First-principles data

Task: estimate the PBEsol result for the band of the bend of OH bonded to Si (mixed with the antisymmetric Si-O stretch of OH bonded to Si; the 3rd highest in wavenumber of 3 such; one mode per cell) at the reacting site after the step (O)2Hf(NEtMe)2* + H2O → (O)2Hf(NEtMe)(OH)* + HNEtMe (earlier: Hf(NEtMe)4 binds at O-H and loses NEtMe as HNEtMe, then the grafted group loses NEtMe as HNEtMe to another O-H) on amorphous SiO₂ surface model (OH coverage = 4.1 nm⁻²) (1.5 nm² cell) (remark: not checked against measurements; one small patch, and a learned potential made the glass; the product may have lower forms; rough, from few k-points).
Answer: infrared intensity (per cell, summed over both in-plane directions) 400 km/mol